PdAu in P4/nmm, Ga dopant on a Pd site, 1 of 16 replaced / PET-MAD-S 1.6 (machine-learned potential) / substitution energy -1.69 eV
MoWO6 in P4mm / HSE06@PBE / calculated band gap 1.78 eV
ScGaAlInO6 in R3 / MACE-MPA-0 (machine-learned potential) / shear modulus (Hill average) 84.12 GPa / Young's modulus (Hill average) 219.1 GPa / elastic constant C11 322.9 GPa / elastic constant C12 150.2 GPa / elastic constant C13 114.9 GPa / elastic constant C33 272.4 GPa
TiTaSi4 in C2, Sb dopant on a Si site (site 1 of 4), 1 of 20 replaced / PBEsol / substitution energy 2.26 eV
LiNO3 in R-3c, neutral N vacancy, 40-atom cell / HSE06@PBE (remark: doubtful) / calculated widest gap near the Fermi level 3.243 eV
Sn2SeTe in R-3m, (11-20) face, 6.5 Å thick / PBEsol / surface energy 0.51 J/m2
LaCu3Ni2 in Cmmm / LDA / bulk modulus 144 GPa
Cd6S5Se in Cm, In dopant on a Cd site (site 1 of 6), 1 of 18 replaced / r2SCAN / substitution energy 0.96 eV
TiNbSi4 in F222, (110) surface, 4.1 Å film / r2SCAN+SOC (remark: doubtful) / density of states within about 0.2 eV of the Fermi level 0.663 states/eV per atom
Ti2CN in R-3m, Mo dopant on a Ti site, dopant: Mo, 7.14% / PBEsol / lattice constant a 3.005 Å / lattice constant c 14.77 Å / mean distance from the doped site to its 6 nearest neighbours 2.151 Å / change in volume per atom 0.288 %
TiW in Cmmm, (100) face, 9.4 Å thick / r2SCAN / density of states within about 0.2 eV of the Fermi level 1.345 states/eV per atom
Rb3Ge3BrCl2I6 in Cm / PBE+D3(BJ) / hole mass (harmonic mean over directions) 0.068 m_e